r²SCAN predicts that ScCuIn (P63/mmc) has a bulk resistivity × MFP, basal plane of 14.51 10⁻¹⁶ Ω m², a product of resistivity and electron mean free path along the c direction of 6.992 10⁻¹⁶ Ω m², a Poisson's ratio ν_H in the Hill approximation of 0.277, a longitudinal sound speed in the polycrystalline material of 4.761 km/s, a v_t (polycrystal) of 2.646 km/s and a Debye temperature (elastic) of 330.6 K.

GGA-PBEsol predicts that Ti4IrAg (P4/mmm) has a bulk resistivity × MFP, basal plane of 13.86 10⁻¹⁶ Ω m², a product of resistivity and electron mean free path along the c direction of 22.45 10⁻¹⁶ Ω m², a Poisson's ratio ν_H in the Hill approximation of 0.293, a longitudinal sound speed in the polycrystalline material of 5.401 km/s, a v_t (polycrystal) of 2.920 km/s and a Debye temperature (elastic) of 385.9 K.

r²SCAN+D3(BJ)-ATM predicts that SrAgO2 (P4/mmm) has a bulk resistivity × MFP, basal plane of 14.36 10⁻¹⁶ Ω m² and a product of resistivity and electron mean free path along the c direction of 736.6 10⁻¹⁶ Ω m².

GGA-PBEsol gives TiN (P63/mmc) (wurtzite input cell) a bulk resistivity × MFP, basal plane of 9.475 10⁻¹⁶ Ω m², a product of resistivity and electron mean free path along the c direction of 7.079 10⁻¹⁶ Ω m² and a total energy with respect to the NaCl-type structure of 144.0 meV/atom.

r²SCAN gives RePt3 (I4/mmm) a bulk resistivity × MFP, basal plane of 6.598 10⁻¹⁶ Ω m² and a product of resistivity and electron mean free path along the c direction of 16.03 10⁻¹⁶ Ω m².

GGA-PBEsol predicts that Zr5Zn (P-62m) has a bulk resistivity × MFP, basal plane of 41.51 10⁻¹⁶ Ω m², a product of resistivity and electron mean free path along the c direction of 37.73 10⁻¹⁶ Ω m², a Poisson's ratio ν_H in the Hill approximation of 0.311, a longitudinal sound speed in the polycrystalline material of 4.722 km/s, a v_t (polycrystal) of 2.472 km/s and a Debye temperature (elastic) of 298.7 K.

GGA-PBEsol predicts that TaPdS2 (R-3m) (on the lattice of VPdS2) has a bulk resistivity × MFP, basal plane of 14.67 10⁻¹⁶ Ω m² and a product of resistivity and electron mean free path along the c direction of 43.21 10⁻¹⁶ Ω m².

r²SCAN predicts that Nb2MoCu (P4/mmm) has a bulk resistivity × MFP, basal plane of 9.275 10⁻¹⁶ Ω m² and a product of resistivity and electron mean free path along the c direction of 7.261 10⁻¹⁶ Ω m².

GGA-PBEsol predicts that SrZn2GaGe (I4mm) has a bulk resistivity × MFP, basal plane of 15.72 10⁻¹⁶ Ω m², a product of resistivity and electron mean free path along the c direction of 26.79 10⁻¹⁶ Ω m², a Poisson's ratio ν_H in the Hill approximation of 0.213, a longitudinal sound speed in the polycrystalline material of 4.474 km/s, a v_t (polycrystal) of 2.700 km/s and a Debye temperature (elastic) of 330.0 K.

r²SCAN predicts that NbRuPt2 (P4/mmm) has a bulk resistivity × MFP, basal plane of 12.90 10⁻¹⁶ Ω m² and a product of resistivity and electron mean free path along the c direction of 7.685 10⁻¹⁶ Ω m².

r²SCAN predicts that BaAuIn (P-6m2) has a bulk resistivity × MFP, basal plane of 17.41 10⁻¹⁶ Ω m² and a product of resistivity and electron mean free path along the c direction of 14.13 10⁻¹⁶ Ω m².

r²SCAN predicts that Zr2BTe (R-3m) has a bulk resistivity × MFP, basal plane of 11.71 10⁻¹⁶ Ω m² and a product of resistivity and electron mean free path along the c direction of 148.0 10⁻¹⁶ Ω m².

GGA-PBEsol gives Sc2GeSe (R-3m) (keeping the Sc2GeS lattice) a bulk resistivity × MFP, basal plane of 23.97 10⁻¹⁶ Ω m² and a product of resistivity and electron mean free path along the c direction of 39.60 10⁻¹⁶ Ω m².

GGA-PBEsol gives Nb2TiAu2 (I4/mmm) a bulk resistivity × MFP, basal plane of 9.090 10⁻¹⁶ Ω m², a product of resistivity and electron mean free path along the c direction of 18.07 10⁻¹⁶ Ω m² and a Poisson's ratio ν_H in the Hill approximation of 0.381.

r²SCAN predicts that InZr2Ti (P4/mmm) has a bulk resistivity × MFP, basal plane of 10.66 10⁻¹⁶ Ω m² and a product of resistivity and electron mean free path along the c direction of 16.33 10⁻¹⁶ Ω m².

r²SCAN predicts that NbRh2Zn (I4/mmm) has a bulk resistivity × MFP, basal plane of 39.09 10⁻¹⁶ Ω m² and a product of resistivity and electron mean free path along the c direction of 5.833 10⁻¹⁶ Ω m².

r²SCAN gives ordered TiSi0.5Sn0.5 (I-4m2) a bulk resistivity × MFP, basal plane of 13.96 10⁻¹⁶ Ω m² and a product of resistivity and electron mean free path along the c direction of 11.12 10⁻¹⁶ Ω m².

r²SCAN+SOC predicts that fcc Pt (under biaxial strain of +2.25% in the (111) plane, other dimensions fixed) has a bulk resistivity × MFP, basal plane of 4.878 10⁻¹⁶ Ω m², a product of resistivity and electron mean free path along the c direction of 4.250 10⁻¹⁶ Ω m², a strain energy per atom of 25.77 meV/atom and a ⟨σ_∥⟩ (tension positive) of 11.19 GPa.

r²SCAN predicts that LaAgZn2 (R-3m) has a bulk resistivity × MFP, basal plane of 11.15 10⁻¹⁶ Ω m² and a product of resistivity and electron mean free path along the c direction of 17.01 10⁻¹⁶ Ω m².

GGA-PBEsol predicts that LaPdIrGe2 (I-4m2) has a bulk resistivity × MFP, basal plane of 14.73 10⁻¹⁶ Ω m², a product of resistivity and electron mean free path along the c direction of 19.08 10⁻¹⁶ Ω m², a Poisson's ratio ν_H in the Hill approximation of 0.357, a longitudinal sound speed in the polycrystalline material of 4.072 km/s, a v_t (polycrystal) of 1.922 km/s and a Debye temperature (elastic) of 243.2 K.

GGA-PBEsol gives BaNi3Cu2 (P6/mmm) a bulk resistivity × MFP, basal plane of 18.32 10⁻¹⁶ Ω m², a Poisson's ratio ν_H in the Hill approximation of 0.308, a longitudinal sound speed in the polycrystalline material of 4.666 km/s, a v_t (polycrystal) of 2.457 km/s and a Debye temperature (elastic) of 332.5 K.

GGA-PBEsol predicts that V2W (I4/mmm) has a bulk resistivity × MFP, basal plane of 4.535 10⁻¹⁶ Ω m² and a product of resistivity and electron mean free path along the c direction of 5.851 10⁻¹⁶ Ω m².

GGA-PBEsol predicts that LaRuRh2B (P4/mmm) has a bulk resistivity × MFP, basal plane of 12.17 10⁻¹⁶ Ω m², a product of resistivity and electron mean free path along the c direction of 8.660 10⁻¹⁶ Ω m², a Poisson's ratio ν_H in the Hill approximation of 0.302, a longitudinal sound speed in the polycrystalline material of 5.498 km/s, a v_t (polycrystal) of 2.927 km/s and a Debye temperature (elastic) of 394.4 K.

GGA-PBEsol predicts that Lu2S (P4/nmm) has a bulk resistivity × MFP, basal plane of 23.77 10⁻¹⁶ Ω m², a product of resistivity and electron mean free path along the c direction of 23.07 10⁻¹⁶ Ω m², a Poisson's ratio ν_H in the Hill approximation of 0.245, a longitudinal sound speed in the polycrystalline material of 3.848 km/s, a v_t (polycrystal) of 2.236 km/s and a Debye temperature (elastic) of 261.9 K.

GGA-PBEsol gives Au2In3Sn (R3m) a bulk resistivity × MFP, basal plane of 12.42 10⁻¹⁶ Ω m², a product of resistivity and electron mean free path along the c direction of 12.20 10⁻¹⁶ Ω m², a Poisson's ratio ν_H in the Hill approximation of 0.369, a longitudinal sound speed in the polycrystalline material of 3.174 km/s, a v_t (polycrystal) of 1.446 km/s and a Debye temperature (elastic) of 169.0 K.

r²SCAN gives ordered ZrIn0.5Al0.5 (I-4m2) a bulk resistivity × MFP, basal plane of 35.82 10⁻¹⁶ Ω m² and a product of resistivity and electron mean free path along the c direction of 20.50 10⁻¹⁶ Ω m².

r²SCAN predicts that Mg2TaIn (P4/mmm) (keeping the Mg2HfIn lattice) has a bulk resistivity × MFP, basal plane of 20.68 10⁻¹⁶ Ω m² and a product of resistivity and electron mean free path along the c direction of 20.38 10⁻¹⁶ Ω m².

r²SCAN predicts that Hf2GaN (R3m) (at a pressure of 10 GPa) has a bulk resistivity × MFP, basal plane of 13.31 10⁻¹⁶ Ω m² and a product of resistivity and electron mean free path along the c direction of 22.81 10⁻¹⁶ Ω m².

r²SCAN predicts that InZr3 (I4/mmm) has a bulk resistivity × MFP, basal plane of 11.03 10⁻¹⁶ Ω m² and a product of resistivity and electron mean free path along the c direction of 32.39 10⁻¹⁶ Ω m².

GGA-PBEsol predicts that LaPtGa3 (I4mm) has a bulk resistivity × MFP, basal plane of 13.77 10⁻¹⁶ Ω m², a product of resistivity and electron mean free path along the c direction of 17.92 10⁻¹⁶ Ω m², a Poisson's ratio ν_H in the Hill approximation of 0.329, a longitudinal sound speed in the polycrystalline material of 4.044 km/s, a v_t (polycrystal) of 2.041 km/s and a Debye temperature (elastic) of 252.6 K.

r²SCAN gives BaPd2Au (R-3m) a bulk resistivity × MFP, basal plane of 12.14 10⁻¹⁶ Ω m² and a product of resistivity and electron mean free path along the c direction of 62.57 10⁻¹⁶ Ω m².

GGA-PBEsol predicts that Sc2TiAlN (P4/mmm) has a bulk resistivity × MFP, basal plane of 12.86 10⁻¹⁶ Ω m², a product of resistivity and electron mean free path along the c direction of 13.90 10⁻¹⁶ Ω m², a Poisson's ratio ν_H in the Hill approximation of 0.211, a longitudinal sound speed in the polycrystalline material of 8.231 km/s, a v_t (polycrystal) of 4.979 km/s and a Debye temperature (elastic) of 655.8 K.